{"formula": "CeIrGe", "sg": "Pnma, orthorhombic", "xc": "DFT (r2SCAN)", "log moment slope with log volume": 3.95, "hydrostatic bulk modulus [GPa]": 116}
{"formula": "Ni2Ir", "sg": "Cmcm", "xc": "DFT (r2SCAN)", "log moment slope with log volume": 5.51, "hydrostatic bulk modulus [GPa]": 231}
{"formula": "Hf₂CoAl₃", "sg": "P6₃/mmc, hexagonal", "xc": "DFT (r2SCAN)", "log moment slope with log volume": 0.91, "hydrostatic bulk modulus [GPa]": 137}
{"formula": "VWAsP", "sg": "Pmn2₁, orthorhombic", "xc": "DFT (r2SCAN)", "log moment slope with log volume": 7.52, "hydrostatic bulk modulus [GPa]": 154}
{"formula": "Er₂Ni₃B₆", "sg": "Cmmm, orthorhombic", "xc": "DFT (r2SCAN)", "remark": "4f moments left out", "log moment slope with log volume": 5.71, "hydrostatic bulk modulus [GPa]": 201}
{"formula": "Sr₃RhN₃", "sg": "P6₃/m, hexagonal", "xc": "DFT (r2SCAN)", "log moment slope with log volume": 0.81, "hydrostatic bulk modulus [GPa]": 70.5}
{"formula": "CaLa₃Zn₂", "sg": "P4/mmm, tetragonal", "xc": "DFT (r2SCAN)", "log moment slope with log volume": -0.71, "hydrostatic bulk modulus [GPa]": 29.0}
{"formula": "Y₂FeIr₄Si₃", "sg": "P4̄m2, tetragonal", "xc": "DFT (r2SCAN)", "log moment slope with log volume": 0.88, "hydrostatic bulk modulus [GPa]": 189}
{"formula": "Y₄MgFe", "sg": "C2/m, monoclinic", "xc": "DFT (r2SCAN)", "log moment slope with log volume": 0.81, "hydrostatic bulk modulus [GPa]": 41.3}
{"formula": "NiPd₆Zn", "sg": "P4/mmm, tetragonal", "xc": "DFT (r2SCAN)", "log moment slope with log volume": 1.94, "hydrostatic bulk modulus [GPa]": 175}
{"formula": "Y₈Al", "sg": "I4/mmm, tetragonal", "xc": "DFT (r2SCAN)", "log moment slope with log volume": 1.50, "hydrostatic bulk modulus [GPa]": 40.6}
{"formula": "Mg₃Ni₂Ir₃B", "sg": "P6̄2m, hexagonal", "xc": "DFT (r2SCAN)", "log moment slope with log volume": 2.14, "hydrostatic bulk modulus [GPa]": 176}
{"formula": "Ba₂SrAlGe₂", "sg": "Ibam, orthorhombic", "xc": "DFT (r2SCAN)", "log moment slope with log volume": 0.51, "hydrostatic bulk modulus [GPa]": 26.7}
{"formula": "Sr6Mg2N", "sg": "Fm-3m", "xc": "DFT (r2SCAN)", "log moment slope with log volume": -2.02, "hydrostatic bulk modulus [GPa]": 21.1}
{"formula": "ZrWCr", "sg": "Imma", "xc": "DFT (r2SCAN)", "log moment slope with log volume": 5.13, "hydrostatic bulk modulus [GPa]": 152}
{"formula": "Sr₆CoRu₂O₁₂", "sg": "C2/m, monoclinic", "xc": "r2SCAN+U", "log moment slope with log volume": 0.19, "hydrostatic bulk modulus [GPa]": 125}